Computed values

Ga6Co5V in Immm, no. 71, (010) biaxial strain, ε = +1% | r²SCAN | electronic DOS in a window of about ±0.4 eV centered on the Fermi energy: 0.458 states/eV per atom | DOS spin polarization near EF: 9.20 % | largest on-site spin moment: 1.714 Bohr magnetons
Mn2Ge in P63/mmc, no. 194, AFM, alternating (11-20) planes | HSE12s | electronic DOS in a window of about ±0.4 eV centered on the Fermi energy: 0.250 states/eV per atom | largest on-site spin moment: 4.046 Bohr magnetons
ZnCo3Ti2 in P-3m1, no. 164, lattice fixed to that of Mn2Co3Zn | HLE17 | electronic DOS in a window of about ±0.4 eV centered on the Fermi energy: 0.876 states/eV per atom
Cu5Co6Nb in Cmmm, no. 65, lattice fixed to that of NbCo6Al5 | PBEsol | electronic DOS in a window of about ±0.4 eV centered on the Fermi energy: 1.161 states/eV per atom | DOS spin polarization near EF: -59.12 % | largest on-site spin moment: 1.153 Bohr magnetons